Simulation summary

Compound  Space group  System  Functional  Remark  Result  experimental value
TiSn3O8  Immm, no. 71  chlorine dopant on an oxygen site, Wyckoff position 8m at (0.24, 0, 0.19), chemical-potential limit giving the lowest defect formation energy  r²SCAN with HSE06 band edges  further charges may be stable  E_form (E_F at midgap) 1.32 eV  -
CeIr2Si2  I4/mmm, no. 139  193Ir Mössbauer effect  r2SCAN  -  asymmetry parameter η of the Ir EFG tensor 0.02  -
CrFeRuGa  Imm2, no. 44  -  r2SCAN  -  local magnetic moment on Cr -2.85 μ_B; local magnetic moment on Fe 2.86 μ_B; local magnetic moment on Ru 0.73 μ_B  -
TmPdIn  P-62m, no. 189  -  r2SCAN  -  lowest-energy plasmon 12.40 eV  -
Ge2Sb2Se5  P-3m1, no. 164  negative charge carriers (e⁻)  HSE06 + SOC  -  300 K Seebeck coefficient when doped to 1e+18 carriers per cubic centimeter 8 μV K⁻¹  -
Fe3Co4Ge2  P-3m1, no. 164  -  r²SCAN + SOC  -  magnetocrystalline anisotropy K 0.33 MJ/m³; E_MCA 0.031 meV per magnetic atom; anisotropy field B_a 0.51 T; magnetic hardness parameter κ 0.40; theoretical maximum energy product 450 kJ/m³  -
Sc2CrAl3  P63/mmc, no. 194  -  r²SCAN + SOC  -  orbital moment of Sc for c-axis magnetisation 0.001 μ_B; orbital moment of Cr for c-axis magnetisation -0.014 μ_B; m_orb(Sc) for M ∥ a 0.002 μ_B; m_orb(Cr) for M ∥ a -0.011 μ_B  -
LaCeAg2O2Se2  P4mm, no. 99  -  r²SCAN shifted to the HSE06 gap  -  refractive index perpendicular to the c axis at 589 nm 2.47; refractive index n_c at 589 nm 2.48  -
P63cm YInO3(10-10) on Fm-3m PbSe(100)  -  -  r²SCAN+rVV10 with HSE06 band edges  this method missed its lab check  ΔE_c (YInO3 relative to PbSe) 0.71 eV  -
NdCuW2O8  P-1, no. 2  -  GW (G₀W₀@r²SCAN)  4f levels left out  calculated E_g 2.73 eV  -
PbBi6Te10  R-3m, no. 166  -  r²SCAN+rVV10  -  root-mean-square displacement of Pb along one axis at 0 K 0.039 Å; root-mean-square displacement of Bi along one axis at 0 K 0.038 Å; root-mean-square displacement of Te along one axis at 0 K 0.041 Å  -
MgCu2  Fd-3m  -  r²SCAN+rVV10  -  rigidity modulus μ of the isotropic aggregate 42.4 GPa; effective isotropic Young modulus Y 112 GPa; effective isotropic Poisson ratio 0.325; stiffness matrix element C11 151 GPa; stiffness matrix element C12 85.2 GPa; stiffness matrix element C13 85.2 GPa  shear modulus 36 GPa (Voigt average from measured stiffnesses), C11 125 GPa, C12 71.7 GPa
BeGeAsP  I212121, no. 24  -  HSE06 + SOC  -  intrinsic Seebeck coefficient along the a axis at 600 K -56 μV K⁻¹  -
K3Na2AgF9  C2/m, no. 12  -  r2SCAN  -  Curie temp. 8.9 K; MFA critical temperature T_c 11 K; T_CW 11 K; magnon band width 14 meV  -
BeZnSi2As4  I-4, no. 82  manganese dopant on a zinc site, growth conditions giving the lowest defect formation energy  r²SCAN with HSE06 band edges  further charges may be stable  energy of formation for net charge +2 with the electron chemical potential at the VBM 0.91 eV; energy of formation for net charge +1 with the electron chemical potential at the VBM 0.48 eV; energy of formation for net charge 0 with the electron chemical potential at the VBM 0.39 eV  -
TiAuGa2  P4/mmm, no. 123  197Au Mössbauer effect  r2SCAN  -  electric quadrupole splitting at the gold nucleus 1.96 mm/s; V_zz(Au) 18.5 ×10²¹ V/m²; asymmetry parameter η of the Au EFG tensor 0.00  -
Sr3CoRu2O9  P-3m1, no. 164  -  r2SCAN  -  Néel transition temperature 322 K; MFA critical temperature T_c 485 K; T_CW 180 K; magnon band width 163 meV; fastest spin-wave speed 15 km s⁻¹  -
SrIn2N2  P63/mmc, no. 194  holes in the valence band  HSE06 + SOC  -  900 K Seebeck coefficient when doped to 1e+21 carriers per cubic centimeter 112 μV K⁻¹  -
In5S5Br  Pmn21, no. 31  holes in the valence band  r²SCAN + SOC  -  300 K Seebeck coefficient when doped to 1e+21 carriers per cubic centimeter 20 μV K⁻¹  -
Ag2Au2Zn7  C2/m, no. 12  -  r2SCAN  -  V_zz(Au) 8.33 ×10²¹ V/m²; asymmetry parameter η of the Au EFG tensor 0.13; modulus of the gold nuclear quadrupole coupling e²Qq/h 110 MHz; highest Au NQR frequency 55.3 MHz  -
Mg2MnNbN4  P2/m  -  r²SCAN + SOC  -  Mn orbital moment for magnetization along the b axis -0.011 μ_B; local orbital moment on Mn with [1 0 0.81] as the spin quantisation axis -0.011 μ_B; local orbital moment on Nb with [1 0 0.81] as the spin quantisation axis -0.003 μ_B  -
Ba5SrO6  C2/m  interstitial Ba  r²SCAN with HSE06 band edges  further charges may be stable  transition level ε(2+/1+) measured from the VBM 3.47 eV; transition level ε(2+/1+) measured down from the CBM 0.01 eV  -
NaAg2VF8  Pm, no. 6  -  r²SCAN+rVV10  -  formation energy from the elements -2.38 eV per atom  -
Ca2AuZn4Si3  P-4m2  197Au Mössbauer spectrum  r2SCAN  -  electric quadrupole splitting at the gold nucleus -1.54 mm/s; V_zz(Au) -14.5 ×10²¹ V/m²; asymmetry parameter η of the Au EFG tensor 0.00  -